Simulation summary

| formula | case | theory | remark | transition-state destabilization relative to the clean surface, both energies referenced to the gas (positive = less stable) [eV] |
|---|---|---|---|---|
| the reaction Ru(Me-amd)2(CO)2* → Ru(Me-amd)2(CO)* + CO* on Ru(0001) precovered with 15.7 Zn per nm² | 1.59 nm² cell, Me-amd: N,N'-dimethylacetamidinate | r2SCAN+rVV10//rev-vdW-DF2 | the same calculation in rev-vdW-DF2 missed its lab check on clean surfaces' barriers; the clean surface was searched harder than the layer; it binds differently on the clean surface | 5.36 |
| CH3CH2OH(ads) → CH3CHOH(ads) + H(ads) on Mo(110) at a (CH3)3CN precoverage of 2.9 nm⁻² | 1.75 nm² surface supercell | optB88-vdW//rev-vdW-DF2 | the same calculation in rev-vdW-DF2 missed its lab check on clean surfaces' barriers; the clean surface's cell may differ in width | 0.33 |